Computed values

- InGa2Al2As5 in Cm: HSE06@PBE computed smallest direct gap 1.193 eV
- NiAs2 (nickel diarsenide) in Fm-3m: DFT (r2SCAN) formation energy -0.08 eV/atom